Computed values

We ran DFT (r2SCAN) on O at the asymmetric 86° grain boundary (8 -9 1 5)/(4 -3 -1 -15) in hcp Ru (lowest arrangement found, 7.72 solute atoms per nm²) (remark: not checked against measurements; the solute changed the boundary's structure; a lower structure may exist) and found that its segregation energy from its most stable site in bulk Ru, mean per solute atom (negative if bound) is -2.72 eV.